| Compound | Symmetry | Method | Mean atomic volume [A^3/atom] |
|---|---|---|---|
| MgPd2Zn | Fm-3m | PET-OMAD-S (machine-learned potential) | 14.5 |
| orthorhombic ZrSnS2Se2 | Imm2, No. 44 | r2SCAN | 25.6 |